DFT results

In5PAs4 in R3m; GGA-PBEsol; volume 28 Å³ per atom
VN in P63/mmc, +1.5% biaxial strain in the (0001) plane, other dimensions held; GGA-PBE; computed band gap 0.0 eV; vs experiment: unstrained VN (NaCl type, Fm-3m): band gap = 0 eV (a metal, no gap)
In2NP in P-6m2; PBE+D3(BJ); volume 21 Å³ per atom
CdZnTe2 in P3m1; LDA; computed smallest direct gap 0.730 eV
Sc6Al2CN in Fm-3m; GGA-PBE; density of states within about 0.2 eV of the Fermi level 0.332 states/eV per atom; shear modulus (Hill average) 85.56 GPa; Young's modulus (Hill average) 201.9 GPa; elastic constant C11 223.4 GPa; elastic constant C12 45.88 GPa; elastic constant C44 83.48 GPa
tetragonal NbRu; PET-OMat-S (machine-learned potential); formation energy -0.2 eV per atom
SnHfS4 in P-3m1; LDA; hole mass (harmonic mean over directions) 0.688 m_e
LiInSnO4 in Pmc21; GGA-PBEsol; computed smallest direct gap 0.339 eV
SrHgBi in P63/mmc; GGA-PBEsol; density of states within about 0.2 eV of the Fermi level 0.470 states/eV per atom
Si3C5 in P-43m, -2.25% (001) biaxial strain; PBE+D3 (remark: without LO-TO splitting); highest zone-center phonon 935 cm⁻¹
CrNbN2 in P4/mmm, magnetic moments reversed on every other (100) plane; GGA-PBEsol; volume 10 Å³ per atom
TaNbN2 in Imm2; GGA-PBEsol; electron effective mass 0.46 electron masses
ZrI4 in P-43m, -2% (001) biaxial strain; mBJ (remark: doubtful); hole mass (harmonic mean over directions) 1.343 m_e
LiGaO2 in Pna21; GGA-PBE; formation energy -2.0 eV per atom
ScIn3N4 in P3m1; r²SCAN (remark: without LO-TO splitting); highest zone-center phonon 626 cm⁻¹
Zr4Co4Sb3As in P-43m; GGA-PBE; lowest optical phonon at the zone centre (negative if imaginary) 98.32 cm⁻¹; birefringence (extraordinary less ordinary index) 0.000